When MgNi2 (Fd-3m) is calculated with LDA, the compression modulus is 150 GPa.
When SrCo3B (Imma) is calculated with MACE-MPA-0 (machine-learned potential), the compression modulus is 93 GPa.
When In2Al2SeS3 (C2/m) (C2/m ordered phase, 60% dissimilar pairs) is calculated with MACE-MPA-0 (machine-learned potential), the compression modulus is 18 GPa.
We ran HSE06 on ZrMnIrGe (F-43m) and found that its compression modulus is 214 GPa.
We ran r²SCAN on CsNa2Bi (Fm-3m) and found that its compression modulus is 17 GPa.
When Ta3NbW2C3 (P3m1) is calculated with MACE-MPA-0 (machine-learned potential), the compression modulus is 290 GPa.
When SrLi2Se2 (C2/c) is calculated with PET-OMat-S (machine-learned potential), the compression modulus is 32 GPa.
When YRh2GaGe (P4/nmm) (constrained to the YRh2GaSi lattice) is calculated with PBEsol, the compression modulus is 176 GPa.